Calculated properties

PBE gives a FeB-type LaSi(010) slab (5.9-Å-thick slab) (remark: doubtful: it includes the strain energy of another functional's geometry) a surface formation energy of 0.9 J/m².
MACE-MPA-0 (machine-learned potential) gives the (010) surface of TaNbAsP (Pc) (14.3 Å film) a surface formation energy of 1.6 J/m².
MACE-MPA-0 (machine-learned potential) predicts that a LaZn2InAs(100) slab (P4/nmm, no. 129) (9.4-Å-thick slab) has a surface formation energy of 0.5 J/m².
PW91 predicts that a (001) slab of galena (PbS) (11.8-Å-thick slab) (remark: doubtful: it includes the strain energy of another functional's geometry) has a surface formation energy of 0.1 J/m².
PBEsol gives a HfZrSi2(010) slab (P2_1/c, no. 14) (13.8-Å-thick slab) a surface formation energy of 2.6 J/m².
MACE-MPA-0 (machine-learned potential) gives a MnP-type PtGe(100) slab (8.7-Å-thick slab) a surface formation energy of 1.2 J/m².
SevenNet-l3i5 (machine-learned potential) predicts that the (100) surface of Ir3Ni2 (C2/m) (7.5 Å film) has a surface formation energy of 2.5 J/m².
PBEsol predicts that an InTl2GaSe4(110) slab (P2/m, no. 10) (10.2-Å-thick slab) has a surface formation energy of 0.3 J/m².